According to r²SCAN, La2Bi4O9 (space group P-3c1) has a computed E_g (direct) of 2.75 eV and a computed E_g (with SOC) of 2.13 eV. At the HSE level, monoclinic Cs3LaPu2S6 (space group C2/m) shows a computed E_g (direct) of 2.45 eV. According to HSE, C15H17N3O3S (space group P-1) has a computed E_g (direct) of 2.85 eV and a computed E_g (with SOC) of 2.72 eV. At the HSE level, trigonal NaPbLaBr6 (space group P-31c) shows a computed E_g (direct) of 4.48 eV, a computed E_g (with SOC) of 3.49 eV and a computed direct band gap with SOC of 3.61 eV.